Simulation summary

MgLa3N in Pm-3m / isotropic Eliashberg theory in r2SCAN / Tc (isotropic Migdal–Eliashberg): 1.7 K
TaZr4C4 in I4/m / isotropic Eliashberg theory in PBEsol / Tc (isotropic Migdal–Eliashberg): 3.0 K
Zr2CS (zirconium carbosulfide) in R-3m, spin-orbit: if heavy / isotropic Eliashberg theory in r2SCAN / Tc (isotropic Migdal–Eliashberg): 0.2 K
Y2N in R-3m / isotropic Eliashberg theory in r2SCAN / Tc (isotropic Migdal–Eliashberg): 1.2 K
Cu5S4 in I-42m / isotropic Eliashberg theory in r2SCAN / Tc (isotropic Migdal–Eliashberg): 0.0 K
Y3As2Se in Immm / isotropic Eliashberg theory in PBEsol / Tc (isotropic Migdal–Eliashberg): 0.0 K
ZnBa in Pm-3m / isotropic Eliashberg theory in r2SCAN / Tc (isotropic Migdal–Eliashberg): 1.2 K
GaMo2C MAX phase in P6_3/mmc / isotropic Eliashberg theory in PBEsol / Tc (isotropic Migdal–Eliashberg): 6.4 K [lab value: superconducting temperature = 3.9 K (MAX phase)]
GaY5S4 in I4/m / isotropic Eliashberg theory in r2SCAN / Tc (isotropic Migdal–Eliashberg): 0.0 K
Zr2Si in I4/mcm / isotropic Eliashberg theory in PBEsol / Tc (isotropic Migdal–Eliashberg): 0.0 K
In4SbTe3 in Pm-3m, spin-orbit: if heavy / Eliashberg theory (on r2SCAN's linear response, with PBEsol's spin-orbit correction) / Tc (isotropic Migdal–Eliashberg): 0.9 K / superconducting transition temperature from anisotropic Eliashberg theory in r2SCAN, including any correction for spin-orbit coupling: 0.9 K / λ: 0.52 / Allen-Dynes logarithmic average frequency ωln (r2SCAN, any SOC correction included): 9.4 meV / electronic heat capacity coefficient calculated with r2SCAN, after any correction for spin-orbit interaction: 9.39 mJ/(mol K²) / clean-limit London penetration depth (r2SCAN, with any spin-orbit correction): 40 nm [lab value: In4SbTe3 (NaCl type, Fm-3m): superconducting temperature = 1.5 K]
Zr2HfN in Immm, spin-orbit: if heavy / Eliashberg theory (on r2SCAN's linear response, with PBEsol's spin-orbit correction) / Tc (isotropic Migdal–Eliashberg): 0.1 K / superconducting transition temperature from anisotropic Eliashberg theory in r2SCAN, including any correction for spin-orbit coupling: 0.1 K / λ: 0.35 / Allen-Dynes logarithmic average frequency ωln (r2SCAN, any SOC correction included): 18.9 meV / electronic heat capacity coefficient calculated with r2SCAN, after any correction for spin-orbit interaction: 5.65 mJ/(mol K²) / clean-limit London penetration depth (r2SCAN, with any spin-orbit correction): 62 nm
AlPdPr in P-62m / isotropic Eliashberg theory in PBEsol / Tc (isotropic Migdal–Eliashberg): 0.9 K
ZrNb5C4 in C2/m / isotropic Eliashberg theory in r2SCAN / Tc (isotropic Migdal–Eliashberg): 0.8 K